Simulation summary

Compound	Symmetry	Functional	Computed widest gap near the Fermi level [eV]	Computed gap between filled and empty levels [eV]
Cd6S5Se	P31m	DD-RSH-CAM	2.462	2.462